| Crystal | Symmetry | Case | Method | Result | experiment |
|---|---|---|---|---|---|
| CsScZr2SbTe | #99 | - | r2SCAN meta-GGA | volume 29 Å³/atom | - |
| SrY2Zr6N9 | #166 | - | r2SCAN meta-GGA | bulk modulus 214 GPa | - |
| TiTa11WSi3B14 | Pmmn | - | r2SCAN meta-GGA | Young's modulus 530 GPa | - |
| wurtzite magnesium selenide | - | - | r2SCAN meta-GGA | electronic permittivity by r2SCAN 4.24 | MgSe (rock-salt, Fm-3m): electronic permittivity 5.95 |
| Rb5H4 | P-3m1 | - | r2SCAN+rVV10 | formation energy -0.2 eV/atom | - |
| MgCdZnAs2 | P42/nmc | - | G0W0@r2SCAN (with r2SCAN's spin-orbit coupling added) | calculated least direct gap by G0W0 with spin-orbit coupling 0.69 eV; calculated excess of the least direct gap over the band gap by G0W0 with spin-orbit coupling 0.00 eV | - |
| HoErOs4 | P63mc | (10-10) surface | r2SCAN+rVV10 | surface energy 2.7 J/m2 | - |
| La2BiS | #166 | - | r2SCAN+rVV10 | formation energy -1.8 eV/atom | - |
| LaAs2 (lanthanum diarsenide) | #14 | (120)-oriented surface | DFT (PBEsol) | surface energy 0.8 J/m2 | - |
| Mn3SnC | Pm-3m | - | r2SCAN meta-GGA | magnetic moment 0.0 μB/atom | saturation moment per atom 0.42 μB (perovskite, ferromagnetic, per Mn atom) |
| BaAcAgTe3 | Pnma | - | an optimally tuned hybrid (PBE-based, with a spin-orbit correction) | calculated excess of the least direct gap over the band gap, by the optimally tuned hybrid 0.00 eV | - |
| Rb2BaO2 | #166 | - | r2SCAN+rVV10 | density 4.52 g/cm³; energy above competing phases 54 meV/atom; cohesive energy 3.67 eV/atom | - |